DFT results

According to LDA, orthorhombic Mn2CaO3 (Cmmm, no. 65) (lattice fixed to that of CaCu2O3) has a density of states within about 0.2 eV of the Fermi energy of 0.387 states/eV per atom, a near-E_F spin polarization of -45.16 % and a largest local spin magnetic moment μ_spin of 3.394 μ_B.

At the PBEsol level, monoclinic InB5P3As3 (Cm, no. 8) (+4.5% shear, axes [100] and [010]) shows a density of states within about 0.4 eV of the Fermi energy of 0.122 states/eV per atom, an E_strain of 7.399 meV per atom and a τ of 3.627 GPa.

According to HSE06, orthorhombic GaCu2AgS4 (Pmn21, no. 31) (-3% strain applied along the [001] axis) has a computed band-gap energy of 0.00 eV.

According to vdW-DF-C09, tetragonal AlAgGeS4 (I-4, no. 82) (-1% strain applied along the [001] axis) has a computed min. direct gap of 2.272 eV.

According to MACE-MPA-0 (machine-learned potential), trigonal ordered Sn0.5Ge0.125Si0.375 (P3m1, no. 156) has a cell volume per atom of 27.8 A^3/atom.

According to vdW-DF-C09, tetragonal Ga2Sc3In2As7 (I4mm, no. 107) has a density of states within about 0.4 eV of the Fermi energy of 0.371 states/eV per atom.

According to HSE06, Mg2CdHgSeTe3 (Pm) has an E_f of -0.77 eV per atom.

At the r2SCAN level, CuGe4Se3Te2 (I4mm) (at 2 GPa) shows a computed band-gap energy of 0.00 eV.

At the r2SCAN level, tetragonal BiPd6La (P4/mmm, no. 123) shows an elastic stiffness coefficient c33 of 173.1 GPa, an elastic stiffness coefficient c44 of 52.81 GPa, a VRH Poisson's ratio of 0.349, a polycrystalline longitudinal sound velocity of 4.050 km/s, a speed of sound (shear waves, polycrystal) of 1.950 km/s and a Debye temperature from elastic wave velocities of 249.3 K.

According to HSE06, Cd2SnSSe2 (P-3m1) (remark: doubtful) has a computed band-gap energy of 0.21 eV.

According to PET-OMat-S (machine-learned potential), rhombohedral SmKSe2 (R-3m, no. 166) has a cell volume per atom of 30.8 A^3/atom.

At the PBEsol level, trigonal Al6RhIrTa4 (P-3m1, no. 164) shows a cell volume per atom of 15.2 A^3/atom.